{"compound": "RbFe2Se3", "space_group": "Cmcm, orthorhombic", "method": "r2SCAN+rVV10 and HSE06", "wavenumber ν̃ of the most intense IR line [cm^-1]": 249, "maximum IR mode intensity [km/mol]": 324, "IR intensity summed over all modes [km/mol]": 568, "ωLO,max [cm^-1]": 316}
{"compound": "Ni2VO3(PO4)", "space_group": "Cm, monoclinic", "method": "r2SCAN+U", "remark": "without LO-TO splitting", "highest phonon wavenumber at q = 0 (without LO–TO splitting) [cm^-1]": 1081}
{"compound": "AgSn2As3", "space_group": "Cc, monoclinic", "method": "r2SCAN+rVV10", "remark": "without LO-TO splitting", "highest phonon wavenumber at q = 0 (without LO–TO splitting) [cm^-1]": 234}
{"compound": "BiSb3Te6", "space_group": "R-3m", "system": "Bi 4f core level, reference: bismuth, in space group 166", "method": "DFT (r2SCAN)", "core-level binding energy referenced to the VBM [eV]": 157.77, "XPS chemical shift [eV]": 0.77, "core-level shift excluding final-state screening [eV]": 0.70, "core-hole screening contribution to the binding energy shift [eV]": 0.06}
{"compound": "indium metaphosphate", "space_group": "Cc, monoclinic", "method": "DFT (r2SCAN)", "remark": "without LO-TO splitting", "highest phonon wavenumber at q = 0 (without LO–TO splitting) [cm^-1]": 1328}
{"compound": "Cr8O21", "space_group": "P-1, triclinic", "method": "r2SCAN+U and HSE06", "remark": "has imaginary modes", "high-frequency relative permittivity": 3.96, "index of refraction": 1.99, "Δn": 0.178, "R (below Eg)": 0.110, "electronic polarizability [Å³ per formula unit]": 48.1, "ωLO,max [cm^-1]": 1097}
{"compound": "Cu2Al2TeSe3", "space_group": "C2, monoclinic", "system": "electrons in the conduction band", "method": "HSE06+SOC", "S at carrier concentration 1e+18 cm⁻³ and T = 600 K [μV K⁻¹]": -364, "S at carrier concentration 1e+19 cm⁻³ and T = 600 K [μV K⁻¹]": -179, "S at carrier concentration 1e+20 cm⁻³ and T = 600 K [μV K⁻¹]": -60}
{"compound": "NbCuGa2", "space_group": "P4/mmm, tetragonal", "method": "DFT (r2SCAN)", "remark": "without LO-TO splitting", "highest phonon wavenumber at q = 0 (without LO–TO splitting) [cm^-1]": 261}
{"compound": "He", "space_group": "Fm-3m", "method": "r2SCAN+rVV10", "mean force-constant self-term for He [N/m]": 0.0}
{"compound": "Be2GeSiAs4", "space_group": "I-4, tetragonal", "method": "DFT (r2SCAN)", "largest longitudinal component of the piezoelectric stress tensor in any direction [C m⁻²]": 0.18, "max. longitudinal piezo coefficient d [pC/N]": 1.2, "largest piezoelectric shear constant d [pC/N]": 2.2, "absolute value of the hydrostatic piezoelectric charge coefficient [pC/N]": 0.0, "maximum g33 over all directions [mV m/N]": 12.0, "maximum piezoelectric coupling k² for the thickness mode [%]": 0.2}
{"compound": "Cu4ZrTe4", "space_group": "I-42m, tetragonal", "method": "DFT (r2SCAN)", "refractive index for light polarized perpendicular to the c axis": 3.202, "index of refraction for c-polarized light": 3.249}
{"compound": "BaAl(BO3)F2", "space_group": "P-62c", "method": "DFT (r2SCAN)", "constant-volume specific heat capacity at 298 K [kJ/(kg K)]": 0.528}
{"compound": "CdZn4Te4Se", "space_group": "Imm2, orthorhombic", "system": "Se 3d5/2 level", "method": "hybrid DFT (HSE06)", "core-level binding energy referenced to the VBM [eV]": 52.91}
{"compound": "Y3AlO6", "space_group": "Cmc2_1, orthorhombic", "method": "DFT (r2SCAN)", "wavenumber ν̃ of the most intense IR line [cm^-1]": 401, "maximum IR mode intensity [km/mol]": 725, "IR intensity summed over all modes [km/mol]": 7845, "ωLO,max [cm^-1]": 800}
{"compound": "Tl2CS3", "space_group": "C2/c", "method": "r2SCAN+SOC", "conductivity-to-relaxation-time ratio (undoped, most conductive direction, 900 K) [×10¹⁸ per Ω m s]": 0.00090, "intrinsic conductivity per relaxation time σ/τ at 900 K along the second most conductive axis [×10¹⁸ per Ω m s]": 0.00085, "smallest eigenvalue of the σ/τ tensor at zero doping and 900 K [×10¹⁸ per Ω m s]": 0.00054}
{"compound": "Mg2Cd3TeS4", "space_group": "I-4m2, tetragonal", "method": "r2SCAN+rVV10", "remark": "without LO-TO splitting", "highest phonon wavenumber at q = 0 (without LO–TO splitting) [cm^-1]": 365}